ThPt3 in R-3m, No. 166 | r2SCAN | compression modulus: 196 GPa
Sc17RuTaMo2O36 in P1, No. 1 | r2SCAN | V/N: 11.2 Å^3/atom
rock-salt RbI in Fm-3m | r2SCAN+rVV10 | compression modulus: 13 GPa; vs experiment: bulk modulus = 10.6 GPa (rocksalt, 293 K)
RbIn9As8Te2 in I-4m2, No. 119 | the study of doping limits (r2SCAN+rVV10, against HSE06's band edges) | n-type Fermi-level limit below EC: -1.02 eV
TiMoBC in Cmcm | r2SCAN | G-modulus: 189 GPa | Young's modulus of elasticity: 464 GPa
K2LiYH6 in Fm-3m | r2SCAN | V/N: 15.6 Å^3/atom
HgAsP in R3m, No. 160 | r2SCAN+rVV10 | mass per unit volume: 6.85 g/cm^3 | energy relative to competing phases: 63 meV/atom | cohesive energy: 2.39 eV per atom
HgTe in P21/m, No. 11, no spin | r2SCAN+rVV10 | mass per unit volume: 7.97 g/cm^3 | cohesive energy: 1.72 eV per atom | density of states at the Fermi level: 0.004 per eV per atom; vs experiment: HgTe (F-43m): density = 8.081 g/cm³ (single crystal, 290 K), cohesive energy = 1.64 eV per atom
LiPbZnTaO6 in R3, No. 146 | r2SCAN+rVV10 | V/N: 11.4 Å^3/atom
Fe9Sn5 in P-6m2, No. 187 | r2SCAN | max. atomic moment: 2.69 μB | μ0M: 1.18 T | absolute spin polarisation at the Fermi level: 9 % | E(lowest non-FM order) − E(FM): 11 meV per magnetic atom
CaMn(BO3)2 in R-3c, No. 167 | r2SCAN | V/N: 10.1 Å^3/atom
Dy2Mo3O12 in P-421m, No. 113 | r2SCAN | compression modulus: 68 GPa
ordered Mg0.75Cd0.25O in Pm-3m, No. 221 | r2SCAN | E_f: -2.42 eV per atom
BiAsO3 in P21/c, No. 14 | G0W0 from r2SCAN (with r2SCAN's spin-orbit coupling added) | calculated direct bandgap Eg,dir (G0W0 with SOC): 4.14 eV | calculated energy of the minimum direct gap above Eg in G₀W₀ with SO coupling: 0.41 eV
CdS2 in Pnnm, No. 58 | r2SCAN | donor level depth EC − ED (hydrogenic model): 56.7 meV | aB* of a hydrogen-like donor: 9.8 Å | ε_static (point-charge screening): 12.8
Cs2Ag3Cu3Ge8Si6S24 in R3, No. 146, neutral germanium monovacancy | r2SCAN+rVV10 | change in net spin moment caused by a single vacancy: 2 μB
CdSc2S4 in Fd-3m, No. 227 | an optimally tuned hybrid with spin-orbit coupling | calculated energy gap: 2.40 eV; vs experiment: optical gap = 2.3 eV (spinel, optical absorption)
Ca3Y3Al2 in Im-3m, (100) surface | r2SCAN | surface formation energy: 0.85 J/m²
GdLuGaAlO6 in P21, (100) surface | r2SCAN (remark: a learned potential puts a cut that couldn't be used 0.15 J/m² lower) | electron affinity (semilocal DFT): 1.39 eV | ionization potential (semilocal DFT): 6.57 eV
BeSc2Te4 in Pnma | HSE06 with spin-orbit coupling | HSE06 direct–fundamental gap difference including SOC: 0.00 eV | decrease in the HSE06 bandgap on including SOC: 0.32 eV
HgZn2Te3 in Cc, No. 9 | G0W0 with spin-orbit coupling | calculated energy gap: 1.30 eV
YSb3Te6 in P21/m, No. 11, tellurium monovacancy | the study of a defect in HSE06 (with r2SCAN+rVV10's lattice and size correction) | HSE06 acceptor ionisation energy of the defect, measured from the top of the valence band: 0.44 eV | ΔE between deepest V_anion level and nearest band edge (HSE06): 0.33 eV
Na2BiNbO6 in R3, No. 146 | r2SCAN | mass per unit volume: 5.94 g/cm^3 | energy relative to competing phases: 40 meV/atom | cohesive energy: 4.76 eV per atom
ordered GeTe0.5Se0.5 in R3m, No. 160 | HSEsol | V/N: 25.9 Å^3/atom
zircon-type ScPO4 in I41/amd, No. 141 | r2SCAN | mass per unit volume: 3.69 g/cm^3 | energy relative to competing phases: -151 meV/atom | cohesive energy: 6.29 eV per atom; vs experiment: density = 3.7 g/cm³ (tetragonal)
PbGa8Ti7O28 in P1, No. 1 | HSE06 | magnetic moment: 0.00 μ_B/atom
CuHg2AlTe4 in I-4, No. 82 | r2SCAN+rVV10 | compression modulus: 50 GPa
Fe3Al8 in C2/c | r2SCAN | V/N: 13.6 Å^3/atom
ordered K0.5Li0.5MnAs in P4/nmm, No. 129 | r2SCAN | V/N: 21.4 Å^3/atom
CsTa2Se4 in Pmmn | r2SCAN | compression modulus: 44 GPa
LiMg15Al2Te18 in P-1, No. 2 | HSE06 | calculated electronic band gap Eg with SOC included: 2.37 eV
IrPtZn2 in P4/mmm, No. 123 | r2SCAN | magnetic moment: 0.00 μ_B/atom